First-principles data

Task: estimate the ωB97X-D3(BJ) result for gaseous Ni(iPr-amd) (name: (N,N'-diisopropylacetamidinato)nickel).
Answer: Ni–N interatomic distance (central atom to ligand) 1.984 Å and N–Ni–N valence angle 68 °

Task: estimate the RPBE result for an ordered alloy with C on 1 of 16 Si sites in Si (Fd-3m) (neutral Si15C cell of symmetry F-43m, in tension along [111], other stresses relaxed) (remark: not checked against measurements; the structure may change to another form before the highest stress; earlier instabilities weren't tested).
Answer: ideal tensile strength σ_ideal at the first Cauchy stress maximum 14.5 GPa, ε_eng at peak tensile stress 20 % and Δσ_ideal/σ_ideal(pure host) -21.2 %